Computed values

Q: What does r²SCAN+D3(BJ)-ATM give for ordered In0.5Ga0.5Se (P-6m2)?
A: The ΔHf is -0.7 eV per atom.

Q: What does PBEsol give for Cd2WC2 (Imm2)?
A: The ΔHf is 1.0 eV per atom.

Task: estimate the PBE result for InSbTe3 (Amm2).
Answer: ΔHf -0.2 eV per atom

Task: estimate the PBEsol result for ordered Sc0.6Al0.4N (I4/mmm).
Answer: ΔHf -1.7 eV per atom

Task: estimate the WC result for CdZnSSe (P3m1).
Answer: ΔHf -0.7 eV per atom

Q: What does PBEsol give for CaCu5-type LaNi5 (P6/mmm)?
A: The ΔHf is -0.3 eV per atom.
Experiment gives it a formation enthalpy of -158.9 kJ/mol, or -0.2745 eV/atom (298 K).

Task: estimate the WC result for hexagonal Laves phase ScFe2 (spins ferromagnetic) (remark: doubtful: it includes the strain energy of another functional's geometry).
Answer: ΔHf -0.3 eV per atom

Task: estimate the PBEsol result for intermetallic Bi2CuSn (Pm).
Answer: ΔHf 0.1 eV per atom

Task: estimate the PBE+U result for Gd2PbSe4 (gadolinium lead selenide) (I-42d).
Answer: ΔHf -1.7 eV per atom

Task: estimate the optB88-vdW result for ordered PbS0.5Se0.5 (Amm2).
Answer: ΔHf -0.6 eV per atom

Q: What does PET-OMat-S (machine-learned potential) give for Li2Cd2NP (R3m)?
A: The ΔHf is -0.2 eV per atom.

Task: estimate the MACE-MPA-0 (machine-learned potential) result for h-BN-type MgO.
Answer: ΔHf -2.8 eV per atom
In experiments on MgO (Fm-3m), the formation enthalpy is -601.6 kJ/mol (298 K, microcrystal).

Task: estimate the SevenNet-l3i5 (machine-learned potential) result for ordered Hf0.4Zr0.6O2 (R-3m).
Answer: ΔHf -3.4 eV per atom

Task: estimate the PBEsol result for TiVO4 (titanium vanadium oxide) (Pmmm) (remark: doubtful: it includes the strain energy of another functional's geometry).
Answer: ΔHf -2.8 eV per atom

Q: What does r2SCAN give for NbNiGe2Si2 (C2)?
A: The ΔHf is 0.1 eV per atom.

Task: estimate the LDA result for Ga2NBr (P3m1) (remark: doubtful: it includes the strain energy of another functional's geometry).
Answer: ΔHf -0.3 eV per atom

Task: estimate the r2SCAN result for t-ZrO2 (remark: doubtful: it includes the strain energy of another functional's geometry).
Answer: ΔHf -3.7 eV per atom
Measurements on ZrO2 (monoclinic, P21/c) find a formation enthalpy of -259 kcal/mol (298 K).

Task: estimate the SevenNet-l3i5 (machine-learned potential) result for SrCdHf2O6 (strontium cadmium hafnium oxide) (Fm-3m).
Answer: ΔHf -2.8 eV per atom

Task: estimate the r2SCAN result for intermetallic Ti5Nb (Pmm2) (remark: doubtful: it includes the strain energy of another functional's geometry).
Answer: ΔHf 0.0 eV per atom

Task: estimate the PBEsol result for BeZnSeTe (R3m).
Answer: ΔHf -0.4 eV per atom

Task: estimate the r2SCAN result for LiVH4 (I41md) (remark: not the ground state; doubtful: it includes the strain energy of another functional's geometry).
Answer: ΔHf -0.1 eV per atom

Task: estimate the revPBE result for Ge2SeSO6 (Pm) (remark: doubtful: it includes the strain energy of another functional's geometry).
Answer: ΔHf -0.8 eV per atom

Q: What does LDA give for ZrI4 (zirconium iodide) (P2/c) (remark: doubtful: it includes the strain energy of another functional's geometry)?
A: The ΔHf is -1.3 eV per atom.
When ZrI4 (phase not stated) is measured, the formation enthalpy is -485.3 kJ/mol, or -1.006 eV/atom (298 K).

Task: estimate the PBE result for Tl2SnPbI6 (thallium tin lead iodide) (P4/m).
Answer: ΔHf -0.7 eV per atom

Task: estimate the r2SCAN result for intermetallic TaWCu6 (P4/mmm).
Answer: ΔHf 0.3 eV per atom

Task: estimate the PBE result for La2YLuO6 (Pm).
Answer: ΔHf -3.5 eV per atom

Task: estimate the LDA result for TiC (titanium carbide) (P-6m2).
Answer: ΔHf -0.2 eV per atom
Experiment gives TiC (Fm-3m) a formation enthalpy of -184.1 kJ/mol (298.15 K, oxygen bomb calorimetry).

Q: What does PBEsol give for Li3Fe3PdO8 (R-3m)?
A: The ΔHf is -1.3 eV per atom.

Task: estimate the r2SCAN result for KLaNb2O6 (potassium lanthanum niobium oxide) (P4/mmm) (remark: doubtful: it includes the strain energy of another functional's geometry).
Answer: ΔHf -3.1 eV per atom

Task: estimate the PET-OMat-S (machine-learned potential) result for intermetallic MnFe4Pt2Ni3 (Pm).
Answer: ΔHf -0.1 eV per atom

Q: What does PET-MAD-S 1.6 (machine-learned potential) give for intermetallic PbAl7 (R-3m)?
A: The ΔHf is 0.2 eV per atom.

Q: What does PBE+U give for Cs2RbNi3F9 (P63/mmc)?
A: The ΔHf is -2.6 eV per atom.